Computed values

Q: What does B2GP-PLYP-D3(BJ)//ωB97X-D3(BJ) give for the gas-phase dissociative electron attachment e⁻ + SiMe2(SiH3) → SiMe(SiH3) + CH3⁻ (remark: not checked against measurements)?
A: The thermochemical reaction threshold ΔE(0 K) is 2.90 eV.

Task: estimate the PBE0-D3(BJ)//ωB97X-D3(BJ) result for the gas-phase dissociative ionization e⁻ + MgI(OH) → Mg(OH) + I⁺ + 2 e⁻ (remark: not checked against measurements).
Answer: thermochemical reaction threshold ΔE(0 K) 13.75 eV